DFT results

r2SCAN+rVV10 predicts that Rb₁₂O₃Br₅ [P6̄2m] has an elongation of the crystal's equilibrium form of 1.15, a flatness of the equilibrium crystal habit of 1, a proportion of the equilibrium particle surface occupied by the dominant facet type of 56 %, a mean surface energy of the equilibrium morphology of 0.20 J/m^2 and a nanoparticle formation energy (size 5 nm) of -1.430 eV per atom.
DFT (r2SCAN) predicts that Eu₃(BO₃)₂ [C2/c] has an elongation of the crystal's equilibrium form of 1.03, a flatness of the equilibrium crystal habit of 1.52, a proportion of the equilibrium particle surface occupied by the dominant facet type of 21 %, a mean surface energy of the equilibrium morphology of 0.76 J/m^2, a nanoparticle formation energy (size 5 nm) of -2.963 eV per atom and a Wulff shape sphericity Ψ of 0.923.